GaN, P-Ca pair (P_N–Ca_Ga), charge 0, spin 1/2, about C3v symmetry, nucleus: N with 3 Ga at 1.88 to 1.91 Å and 1 Ca at 2.18 Å, 3.56 Å from the atom with the most spin, mean of 3 alike | DFT-HSE06 | isotropic ¹⁴N hfcc: 0.99 MHz | dipolar hyperfine coupling T of ¹⁴N (A∥ = A_iso + 2T): 0.91 MHz | ¹⁴N nuclear quadrupole coupling constant: -2.94 MHz | asymmetry parameter of the electric-field-gradient (EFG) tensor: 0.11 | spin-up minus spin-down electron count in the atom's Voronoi cell: 0.015 electrons | s-orbital spin population in the atom's PAW sphere: 0.001 electrons
AlN, vacancy-Mg pair (Va_N–Mg_Al), charge -1, spin 1/2, about Cs symmetry, nucleus: N with 4 Al at 1.87 to 1.91 Å, 4.87 Å from the atom with the most spin, mean of 2 alike | PBEsol on HSE06 geometries | isotropic ¹⁴N hfcc: 19.7 MHz | dipolar hyperfine coupling T of ¹⁴N (A∥ = A_iso + 2T): 1.75 MHz | ¹⁴N nuclear quadrupole coupling constant: -0.09 MHz | spin-up minus spin-down electron count in the atom's Voronoi cell: 0.045 electrons